Compound, Symmetry, Theory, Energy of the lowest competing structure found in a search relative to this crystal [meV atom⁻¹]
MgO6Os2, "P4_2/mnm, No. 136", "a search for other structures (r2SCAN, from learned potentials' guesses)", 37